Computed values

Within r²SCAN, the (110) surface of Ti2ZnAl (space group P4/mmm) is found to have a surface energy per unit area of 1.75 J m⁻².